RPBE ΔSCF on r2SCAN+rVV10 geometries predicts that an O atom (bonded to C and Si, and to Cu of the surface; one of 2 alike) of intact adsorbed Si(OMe)4 on bare Cu(111) surface (coverage 1.14 per nm²) (remark: not checked against measurements) has a core-level O 1s binding-energy shift (relative to O bonded to C and Si in gaseous Si(OMe)4, after adding the adsorbate-free surface's work function) of -0.38 eV. HSE06 ΔSCF on r2SCAN geometries predicts that Nb on Hf's site next to Si on Hf's site in monoclinic HfO2 (P21/c) (charge +1, atom: O with 1 Si at 1.70 Å and 3 Hf at 2.38 to 2.79 Å, 1.7 Å from the defect) (remark: such values missed their lab check) has an O 1s core-level shift relative to the same site in the perfect crystal of 0.53 eV and an O 1s XPS chemical shift vs. the mean of all oxygen sites in the defect-free crystal of 0.79 eV. PBEsol ΔSCF on r2SCAN+rVV10 geometries predicts that an O atom (in a molecule with no bond to the surface; bonded to H and C; accepting an H bond from O, donating an H bond to O) of intact adsorbed MeOH on O-terminated TiN(111) (1 ML of O on the sites of the next N layer, with H on one third of the O atoms) (coverage 1.08 per nm²) (remark: not checked against measurements; an idealized termination; the hole is probably overscreened in this small cell) has a core-level O 1s binding-energy shift (relative to O bonded to H and C in gaseous MeOH, after adding the adsorbate-free surface's work function) of -2.09 eV. r2SCAN ΔSCF predicts that the O atom (of those within 4 Å) whose 1s level changes most at an O vacancy holding one H (charge -1; with two electrons trapped on metals) in amorphous multicomponent oxide with In, Ga and Zn cations in a mole ratio of 1:1:2 (remark: not checked against measurements; a learned potential made the glass; without the cell's charged background, about 0.2 eV higher per unit of positive charge; most sites may ionize in a larger cell; some sites include a lasting rearrangement of the glass; most sites are probably less stable than at charge +1) has an O 1s ⟨ΔE_b⟩ over 29 sites (zero at the mean O binding energy of the film without defects) of -0.30 eV, an O 1s chemical shift with respect to the average O 1s binding energy in the defect-free film, lowest of 29 sites of -1.36 eV, an O 1s core-level shift (CLS) from the mean O 1s BE of the defect-free film, maximum across 29 sites of 0.91 eV, a ΔE_B(O 1s) averaged over the 3 sites with a first coordination shell of 1 Ga and 2 Zn, measured from the mean O value in the film without defects of 0.14 eV, a ΔE_B(O 1s) averaged over the 3 sites with a first coordination shell of 1 Ga and 3 Zn, measured from the mean O value in the film without defects of 0.50 eV and an average O 1s chemical shift for oxygen bonded to 1 In, 1 Ga and 2 Zn (3 sites, relative to the mean oxygen binding energy in the defect-free film) of 0.14 eV. PBEsol ΔSCF on HSE06 geometries predicts that an O atom (bonded to 1 Si at 1.60 Å and 1 Al at 1.67 Å with an angle of 140°; bonded to the added Al; 3.7 Å into the amorphous SiO2 from the interface) at a Si dangling bond (backed by three O) with Al in place of the Si (charge 0; 3.2 Å into the amorphous SiO2 from the interface) in a stack of SiO2/Si(001) (remark: atoms' shifts narrowly missed their lab check; one small model of the interface) has a XPS binding-energy shift of O 1s from the same atom's defect-free value of -0.34 eV, an O 1s ΔBE, initial-state part (with defect minus without, same atom) of -0.29 eV and a final-state contribution to the O 1s core-level shift relative to the same atom without the defect of -0.05 eV. LAK ΔSCF on r2SCAN geometries predicts that an O atom (of a hydroxyl; neighbours Ga at 1.90 Å (which has 4 O), In at 2.27 Å (6 O), In at 2.60 Å (6 O); H at 0.973 Å; 0.97 Å from the defect) at interstitial H (charge -1; as a hydroxyl; nearest metals Ga at 2.5 Å, In at 2.7 Å, In at 3.0 Å, Ga at 3.1 Å and Zn at 3.1 Å) in amorphous multicomponent oxide with In, Ga and Zn cations in a mole ratio of 1:2:1 (remark: a learned potential made the glass; it may ionize in a larger cell; metals trap two of the electrons, and in HSE06 such forms are almost never as stable as charge +1; without the cell's charged background, about 0.2 eV higher per unit of positive charge) has an O 1s core-level binding energy shift relative to the O average in the defect-free film of 1.99 eV. r2SCAN ΔSCF on r2SCAN+rVV10 geometries predicts that an O atom (in ClMoO2; bonded to Mo, and to Y of the surface) of reacted MoO2Cl2 (split into ClMoO2 (on O and Y) and Cl (on Y)) on hydroxylated bixbyite Y2O3(111), with 3.1 bridging OH per nm² (coverage 0.52 per nm²) (remark: not checked against measurements; other products may be lower) has an O 1s core-level shift (CLS) from the line of O bound to Mo in gas-phase MoO2Cl2 of -4.28 eV, an O 1s CLS in the initial-state approximation, relative to O bonded to Mo in isolated MoO2Cl2 molecules of -2.82 eV and a screening contribution to the O 1s binding energy shift with respect to O bound to Mo in gaseous MoO2Cl2 of -1.46 eV. PBEsol ΔSCF on HSE06 geometries gives an O atom (bonded to 2 Si at 1.65 to 1.67 Å with an angle of 143°; 2.4 Å from the defect's centre; 0.4 Å into the Si from the interface) at interstitial H (charge 0; spin moment 1 μB; at the interface) in a stack of Si4O5N2/Si(001) (remark: atoms' shifts narrowly missed their lab check; one small model of the interface; the mean of any spin-split line; atoms move off their sites; includes this model's interface dipole) an O 1s core-level shift with respect to the mean binding energy in the interior of a-Si4O5N2 without the defect of -0.55 eV. r2SCAN ΔSCF gives an O atom (neighbours Zn at 1.94 Å (which has 4 O), Zn at 2.02 Å (4 O), In at 2.17 Å (6 O), In at 2.47 Å (4 O); 3.9 Å from the defect) at an O vacancy holding one H (charge -1; as H on metal; the missing O was bonded to 1 In and 2 Zn; nearest metals Zn at 1.7 Å, In at 1.9 Å, Zn at 2.0 Å, Zn at 3.1 Å and Zn at 3.4 Å) in amorphous InZnO_x (In/Zn = 1/1) (remark: not checked against measurements; a learned potential made the glass; it may ionize in a larger cell; metals trap two of the electrons, and in HSE06 such forms are almost never as stable as charge +1; without the cell's charged background, about 0.2 eV higher per unit of positive charge) an O 1s core-level binding energy shift relative to the O average in the defect-free film of -0.43 eV. LAK ΔSCF on r2SCAN geometries predicts that an O atom (bonded to 3 Hf at 2.01 to 2.12 Å; 2.4 Å from the defect's centre; 3.2 Å into the monoclinic HfO2(001) from the electrode's outer plane) at interstitial H (0.9 Å outside the electrode's outer plane) in a stack of monoclinic HfO2(001) between TiN(111) electrodes (remark: atoms' shifts narrowly missed their lab check; one small model of the interface; the shift's zero is unsure by a few tenths of an eV) has an O 1s core-level shift relative to the mean binding energy 3 to 5.5 Å from the metal in defect-free monoclinic HfO2(001) of -0.20 eV. HSE06 ΔSCF on r2SCAN geometries predicts that an O atom (neighbours Ga at 1.80 Å (which has 4 O), Ga at 1.89 Å (3 O), Zn at 1.94 Å (4 O); 3.0 Å from the defect) at an O vacancy (charge 0; the missing O was bonded to 1 In, 1 Ga and 1 Zn; nearest metals Zn at 1.5 Å, Ga at 1.7 Å, In at 2.5 Å, In at 3.1 Å and Ga at 3.4 Å) in amorphous multicomponent oxide with In, Ga and Zn cations in a mole ratio of 3:2:1 (remark: not checked against measurements; a learned potential made the glass) has an O 1s core-level binding energy shift relative to the O average in the defect-free film of 0.15 eV. LAK ΔSCF on r2SCAN geometries predicts that an O atom (neighbours Zn at 1.94 Å (which has 3 O), Zn at 1.97 Å (4 O), Zn at 1.99 Å (3 O), Zn at 2.03 Å (4 O); 2.61 Å from the defect) at an O vacancy (charge 0; the missing O was bonded to 2 In and 2 Zn; nearest metals In at 1.7 Å, Zn at 1.7 Å, In at 2.4 Å, Zn at 2.7 Å and Zn at 3.1 Å) in amorphous multicomponent oxide with In, Ga and Zn cations in a mole ratio of 5:1:6 (remark: not checked against measurements; a learned potential made the glass) has an O 1s core-level binding energy shift relative to the O average in the defect-free film of 0.34 eV. PBEsol ΔSCF on HSE06 geometries predicts that an O atom (bonded to 1 H at 0.97 Å, 2 Hf at 2.17 to 2.27 Å and 1 Zn at 2.22 Å; bonded to the added H; 1.2 Å into the amorphous HfO2 from the interface) at an O vacancy with added H (charge +1; 0.4 Å into the amorphous HfO2 from the interface) in a stack of amorphous HfO2 on an amorphous In3GaZn2O8 substrate (remark: atoms' shifts narrowly missed their lab check; one small model of the interface; atoms move off their sites; the passivant doesn't stay bonded at the defect) has an O 1s core-level shift with respect to the mean binding energy in the interior of a-HfO2 without the defect of 1.27 eV, an initial-state contribution to the O 1s core-level shift relative to the mean line position inside defect-free amorphous HfO2 of 0.72 eV and a final-state term in ΔE_B(O 1s), taking the interior mean of the defect-free amorphous HfO2 as zero of 0.55 eV. r2SCAN ΔSCF predicts that a random atom in amorphous InZnO_x (In/Zn = 1/3) (defect-free) (remark: not checked against measurements; a learned potential made the glass) has an O 1s ⟨ΔE_b⟩ over 56 sites (zero at the mean O binding energy of the film without defects) of 0.06 eV, an O 1s chemical shift with respect to the average O 1s binding energy in the defect-free film, lowest of 56 sites of -0.66 eV, an O 1s core-level shift (CLS) from the mean O 1s BE of the defect-free film, maximum across 56 sites of 0.59 eV, a 1σ spread of the O 1s core-level binding-energy shift over 56 sites of 0.29 eV, a ΔE_B(O 1s) averaged over the 13 sites with a first coordination shell of 2 In and 2 Zn, measured from the mean O value in the film without defects of 0.07 eV and a ΔE_B(O 1s) averaged over the 4 sites with a first coordination shell of 3 In and 1 Zn, measured from the mean O value in the film without defects of 0.10 eV. r2SCAN ΔSCF predicts that an O atom (neighbours Ga at 1.88 Å (which has 5 O), Ga at 1.91 Å (5 O), In at 2.20 Å (6 O), In at 2.46 Å (6 O)) in amorphous InGaO_x (In/Ga = 2/1) (defect-free, quenched sample 7) (remark: not checked against measurements; a learned potential made the glass) has an O 1s core-level binding energy shift relative to the O average in the defect-free film of -0.17 eV. HSE06 ΔSCF on r2SCAN geometries predicts that the complex formed by a gallium self-interstitial and an indium atom occupying a gallium lattice site in β-Ga2O3 (charge +3, on the Ga site with 4 O at 1.84 to 1.87 Å and the Ga site with 6 O at 1.94 to 2.07 Å, atom: O with 3 Ga at 1.90 to 2.06 Å and 1 In at 2.22 Å, 2.2 Å from the defect) (remark: such values missed their lab check) has an O 1s core-level shift relative to the same site in the perfect crystal of 1.53 eV and an O 1s XPS chemical shift vs. the mean of all oxygen sites in the defect-free crystal of 1.63 eV.